{"compound": "triclinic ordered Cs0.5K0.5FeBr4", "space_group": "P-1, #2", "method": "r²SCAN+U+rVV10", "volume [Å³ per atom]": 37.1}
{"compound": "Fe2ZrGe", "space_group": "Fm-3m", "method": "r²SCAN", "highest spin moment in any atom-centred sphere [μB]": 2.02}
{"compound": "cubic Np3SrK4O12", "space_group": "Im-3m, #229", "method": "r²SCAN", "CBM effective mass [mₑ]": 3.00}
{"compound": "BeHCl", "space_group": "Cmc21", "method": "r²SCAN+rVV10", "average Be Bader charge [e]": 1.69, "average H Bader charge [e]": -0.84, "average Cl Bader charge [e]": -0.86}
{"compound": "rhombohedral V2EuSr2O8", "space_group": "R-3m, #166", "method": "r²SCAN", "μ0M [T]": 0.45}
{"compound": "monoclinic UCuNaSe4", "space_group": "P2_1/m, #11", "method": "r²SCAN", "centre of gravity of the occupied Se 4p states with respect to the Fermi energy [eV]": -2.70}
{"compound": "tetragonal Cu5Pt2Rh", "space_group": "I4/mmm, #139", "method": "r²SCAN", "Rh 4d orbital occupancy per atom": 8.5, "centre of gravity of the occupied Rh 4d states with respect to the Fermi energy [eV]": -2.31, "Pt 5d orbital occupancy per atom": 9.2, "centre of gravity of the occupied Pt 5d states with respect to the Fermi energy [eV]": -3.21, "Cu 3d orbital occupancy per atom": 9.7, "centre of gravity of the occupied Cu 3d states with respect to the Fermi energy [eV]": -2.58}
{"compound": "tetragonal AuMnHf2", "space_group": "P4/mmm, #123", "method": "r²SCAN", "real relative permittivity (n² − k²) at 633 nm": -4.0, "Im(ε) at 633 nm": 13}
{"compound": "orthorhombic Bi2Pd5Ba", "space_group": "Immm, #71", "method": "r²SCAN", "total DOS at the Fermi energy calculated with SOC [per eV per atom]": 0.53}
{"compound": "Y2Mg3Pd4", "space_group": "P-3m1", "method": "r²SCAN", "width of the hyperbolic region [eV]": 0.00, "⟨ε2^inter⟩ (800–2500 nm)": 28}
{"compound": "rhombohedral Al9La2Ca", "space_group": "R-3m, #166", "method": "r²SCAN", "free-carrier plasma energy without interband screening [eV]": 3.34, "lowest of the three principal unscreened plasma energies [eV]": 3.26, "energy of the lowest-lying plasmon [eV]": 13.45, "−ε′/ε″ (633 nm)": 0.39, "opaque-surface solar absorptance α_sol [%]": 31, "T_vis of a 10 nm film [%]": 16}
{"compound": "Ni2CrO5B ludwigite", "method": "r²SCAN+U", "calculated band-gap energy [eV]": 3.09}